First-principles data

| formula | space group | case | expt. | method | result |
|---|---|---|---|---|---|
| titanium tantalum niobium carbide (TiTa<sub>2</sub>NbC<sub>4</sub>) | P2/m, No. 10 | -0.8% uniaxial strain parallel to [010] | - | MACE-MPA-0 (machine-learned potential) | volume 10.9 Å³/atom |
| ordered Sn<sub>0.5</sub>Si<sub>0.5</sub>O<sub>2</sub> | P2, No. 3 | fixed TiSiO<sub>4</sub> cell | - | GGA-PBEsol | mean distance to the nearest neighbour 1.717 Å; mean distance from the Sn site to its 4 nearest neighbours 1.940 Å |
| BiSbTe3 | - | sheet | - | HSE | calculated band gap 1.15 eV |
| intermetallic TaNb<sub>2</sub>Ru<sub>9</sub> | P-3m1, No. 164 | -2.4% (10-10) biaxial strain | - | LDA | density of states within about 0.4 eV of the Fermi level 1.058 states/eV per atom |
| tungsten titanium vanadium silicide (WTi<sub>2</sub>VSi<sub>4</sub>) | Pmm2, No. 25 | -2.25% (001) biaxial strain | - | AM05 | density of states within about 0.2 eV of the Fermi level 0.595 states/eV per atom |
| Al<sub>3</sub>PAs<sub>2</sub> | Imm2, No. 44 | +1% uniaxial strain parallel to [100] | - | GGA-PBE | longest distance from As to its first shell of neighbours 2.481 Å; mean transverse strain -0.246 % |
| intermetallic Pt<sub>3</sub>Pd | Cmmm, No. 65 | +1% uniaxial strain parallel to [100] | - | LDA | density of states within about 0.2 eV of the Fermi level 1.796 states/eV per atom |
| fcc gold | - | - | bulk modulus = 173.2 GPa (298 K, isothermal) | EAM (force field) | bulk modulus 167 GPa |